First-principles data

| Crystal | Symmetry | System | Theory | Remark | Electronic DOS in a window of about ±0.2 eV centered on the Fermi energy [states/eV per atom] |
|---|---|---|---|---|---|
| ordered Sr$_{0.5}$Ca$_{1.5}$Zn | P4mm | (110) surface, d$_{slab}$ = 5.3 Å | r2SCAN | doubtful | 1.024 |
| AuBi$_{2}$Sb | R$\bar{3}$m | (11$\bar{2}$0) surface, d$_{slab}$ = 10.7 Å | PBEsol | doubtful | 0.449 |